- GaAl<sub>2</sub>P<sub>2</sub>Sb (Imm2, #44): PET-OMAD-S (machine-learned potential) formation enthalpy -0.34 eV/atom
- CuAuMnGeSe<sub>4</sub> (I-4, #82): PET-OMat-S (machine-learned potential) bulk modulus 56 GPa
- AgAuSnO<sub>2</sub> (C2/c, #15): PBEsol formation enthalpy -0.57 eV/atom
- Ca<sub>2</sub>AuCuP<sub>2</sub> (P-6m2, #187), -0.5% biaxial strain in the (10-10) plane: SevenNet-0 (machine-learned potential) lowest zone-centre optic mode frequency (negative when imaginary) 33.48 cm-1
- Zr<sub>2</sub>Ir (I4/mcm, #140), +3% shear strain between [100] and [001]: HSE06 DOS within ~0.2 eV of E<sub>F</sub> 0.701 states/eV per atom, strain energy per atom 2.787 meV atom⁻¹, shearing stress 1.472 GPa
- CuAl<sub>3</sub>P<sub>2</sub>Se<sub>2</sub> (P-4m2, #115), +2% biaxial strain in the (001) plane: M06-SX calculated band gap 2.09 eV
- wurtzite AlN (P63mc), +1% uniaxial strain along [0001], other dimensions held: r2SCAN strain energy per atom 1.247 meV atom⁻¹, uniaxial stress (tension positive) 3.836 GPa
- rock-salt cadmium oxide, -1.2% biaxial strain in the (001) plane: PBEsol lowest zone-centre optic mode frequency (negative when imaginary) 221.0 cm-1